Calculated properties

Q: What does HSE give for triclinic K15Ga7Al8O27(NH)(OH)F3 [No. 1]?
A: The average volume per atom is 15.0 A^3/atom.

Task: estimate the HSE result for monoclinic RbTaTeO6 [No. 13].
Answer: theoretical band gap 4.06 eV

Task: estimate the r²SCAN result for the (010) facet of triclinic Hf2Ta4Rh7Sb7 [No. 1] (remark: may be polar).
Answer: surface energy γ 1.70 J m⁻²

Task: estimate the r²SCAN result for triclinic InSi18As6 [No. 1].
Answer: net magnetic moment μ 0.00 Bohr magnetons per atom

Q: What does r2SCAN+rVV10 give for the (10-11) facet of rhombohedral NbBe3 [No. 166]?
A: The surface energy γ is 3.17 J m⁻².

Task: estimate the r²SCAN result for LiTaW3Te2S6 [P63/mmc].
Answer: average volume per atom 19.8 A^3/atom

Task: estimate the r2SCAN+rVV10, against HSE06's band edges result for interstitial H in HgBeTe2 [P-42c].
Answer: donor CTL below the CB minimum 0.88 eV, acceptor level above the VBM 0.69 eV, deepest defect energy level (above the VBM or below the CBM, whichever is closer) 0.69 eV and H⁺ interstitial formation energy at the valence band edge 1.28 eV

Task: estimate the r2SCAN+rVV10 result for the (410) facet of orthorhombic Ba2PdH4 [No. 62].
Answer: surface energy γ 0.65 J m⁻²

Task: estimate the r²SCAN result for rhombohedral KGd2H2S2 [No. 166].
Answer: formation energy per atom -1.51 eV per atom

Q: What does r²SCAN give for triclinic Cs4Co2Mo2N7 [No. 2]?
A: The formation energy per atom is -0.36 eV per atom.

Task: estimate the r²SCAN result for H_{i} in orthorhombic Ni2BeB3 [No. 63].
Answer: E_b of one added H atom -1.25 eV, relaxation volume of one H interstitial 5.1 Å3 and difference in total cell magnetic moment (with minus without one interstitial H atom) 0.00 Bohr magnetons

Task: estimate the r²SCAN result for the (120) surface of CuTaO3 [Pnma].
Answer: ionization potential (IP) 5.42 eV

Task: estimate the vdW-DF-cx result for rhombohedral Bi26ThTe11Se8S3 [No. 146].
Answer: formation energy per atom -0.28 eV per atom

Task: estimate the r²SCAN result for orthorhombic Hf3FeSi3 [No. 63].
Answer: B_0 160 GPa

Task: estimate the r2SCAN+rVV10 result for InAlP2 [Pna21].
Answer: shear modulus G 41 GPa and elastic modulus (E) 105 GPa

Task: estimate the r2SCAN+U result for the (001) facet of tetragonal AlWO4 [No. 113].
Answer: surface energy γ 1.87 J m⁻²